DFT results

Compound & Symmetry & Functional & Result \\
\hline
C$_{18}$H$_9$N$_5$ & P-1 & r2SCAN+rVV10 & effective hole mass 10° away from the [110] direction 9.3 m₀; effective hole mass 6° away from the [1−10] direction 15 m₀ \\
Mg2PbBi2 & P-3m1 & r2SCAN+rVV10 & mean Bader atomic volume of magnesium 8.7 Å³; mean Bader atomic volume of lead 29.9 Å³; mean Bader atomic volume of bismuth 53.1 Å³ \\